{"formula": "TiSn2S4Te2", "sg": "Cm", "xc": "HSE06+D3(BJ)", "remark": "doubtful: the cell and its end members may not have kept one structure", "ΔE_mix vs. C2/m Ti3S4Te2 and C2/m Sn3S4Te2 [meV per atom]": 46.88}